r²SCAN run on BeF4H4LiN (Pna2_1) finished: highest longitudinal-optic (LO) polar mode frequency = 3462 cm-1
r²SCAN run on zinc blende SeZn (F-43m) finished: hole effective mass in the Fröhlich model = 0.64 m_e, me* (Fröhlich model) = 0.13 m_e